DFT results

Cu2GeS3TeZn (space group Cm), [001], [010] shear strain component = +4.5% by r2SCAN (remark: without LO-TO splitting) → top zone-centre optical mode 352 cm⁻¹
LiSrP (space group P4/nmm) by LDA (remark: without LO-TO splitting) → top zone-centre optical mode 423 cm⁻¹
CdSe (space group I4/m) by PBEsol (remark: without LO-TO splitting) → top zone-centre optical mode 223 cm⁻¹
Ni4Zn3Al (space group I4/mmm), at 5 GPa by PBEsol (remark: without LO-TO splitting) → top zone-centre optical mode 350 cm⁻¹